product complex of the gas-phase ligand exchange Rh(Me-amd)(CO)2 + Zn(C2H5)2 → Rh(C2H5)(CO)2 + Zn(Me-amd)(C2H5), singlet; Me-amd: N,N'-dimethylacetamidinate
functional: ωB97X-D3(BJ)
Rh-N distance (bond that the reaction breaks): 2.09 Å
Rh-N Mayer bond order (bond that the reaction breaks): 0.38
Zn-C distance (bond that the reaction breaks): 2.68 Å
Zn-C Mayer bond order (bond that the reaction breaks): 0.12
Rh-C distance (bond that the reaction forms): 2.11 Å
Rh-C Mayer bond order (bond that the reaction forms): 0.79

transition state of the gas-phase ligand exchange Rh(Me-amd)(CO)2 + AlCl3 → RhCl(CO)2 + Al(Me-amd)Cl2, singlet path, step 1 of 2; Me-amd: N,N'-dimethylacetamidinate
functional: ωB97X-D3(BJ)
Rh-N distance (bond that the reaction breaks): 2.07 Å
Rh-N Mayer bond order (bond that the reaction breaks): 0.48
Al-Cl distance (bond that the reaction breaks): 2.17 Å
Al-Cl Mayer bond order (bond that the reaction breaks): 0.89
Rh-Cl distance (bond that the reaction forms): 2.61 Å
Rh-Cl Mayer bond order (bond that the reaction forms): 0.39

the gas-phase protolysis RhCl3 + (CH3)2NNH2 → Rh(CH3N(CH3)NH)Cl2 + HCl
functional: ωB97X-D3(BJ)
Rh-N distance (new bond in the first product): 1.95 Å
Rh-N Mayer bond order (new bond in the first product): 1.46
Hirshfeld charge on the Rh in the first product: 0.35 e
H-Cl distance (new bond in the second product): 1.28 Å
H-Cl Mayer bond order (new bond in the second product): 0.99